DFT results

- AmFr2F6 in P-3m1: DFT (r2SCAN) volume 21.7 Å³/atom
- RbTlCa2F6 in Fm-3m: DFT (r2SCAN) volume 17.6 Å³/atom
- Ca2Ni3O8 in C2/m: r²SCAN+U volume 11.0 Å³/atom
- Ag3Y2Si in Fmmm: DFT (r2SCAN) volume 21.4 Å³/atom
- Al3TbSrO7 in Cmm2: DFT (r2SCAN) volume 12.9 Å³/atom
- PtCoGe4 in R-3m: DFT (r2SCAN) volume 16.3 Å³/atom
- RhLa2Si in P2_1/m: DFT (r2SCAN) volume 25.2 Å³/atom
- Np2RbF8 in C2/m: r²SCAN+U volume 15.8 Å³/atom
- PuBaCl6 in R-3: r²SCAN+rVV10 volume 31.7 Å³/atom
- Sn6Rh4Sr in I-42m: DFT (r2SCAN) volume 21.6 Å³/atom
- MnRb2O3 in Cmcm: r²SCAN+U volume 16.8 Å³/atom
- RuCs3F7 in P4/mbm: DFT (r2SCAN) volume 20.5 Å³/atom
- SnAlNi6 in P4/mmm: DFT (r2SCAN) volume 11.8 Å³/atom
- Al5Fe6Cr in Cmmm: DFT (r2SCAN) volume 12.5 Å³/atom
- NiZr6N3 in P21/m: DFT (r2SCAN) volume 15.5 Å³/atom
- ZrKTe2 in R3m: r²SCAN+rVV10 volume 31.0 Å³/atom
- ZnSnP2O7 in P-1: DFT (r2SCAN) volume 14.0 Å³/atom
- MoSc3K3O8 in C2/m: r²SCAN+U volume 14.4 Å³/atom
- Ce2CmO6 in P-3m1: DFT (r2SCAN) volume 13.3 Å³/atom
- Fe5Sb4 in Imm2: DFT (r2SCAN) volume 17.4 Å³/atom
- Bi4AgMg3Ba2 in P-4m2: r²SCAN+rVV10 volume 30.9 Å³/atom
- Cu3Ho3Sb4 in I-43d: DFT (r2SCAN) volume 21.5 Å³/atom
- Ti6AuBi in Pm-3: DFT (r2SCAN) volume 17.5 Å³/atom
- Ni2Nb2GeSi in Pmc2_1: DFT (r2SCAN) volume 13.8 Å³/atom